Computed values

La4O (Pm-3m, no. 221), -2.4% (110) biaxial strain
functional: HISS
calculated band gap: 0.00 eV

vacancy-ordered double perovskite caesium hexachlorogermanate
functional: DFT-HSE06
calculated band gap: 3.79 eV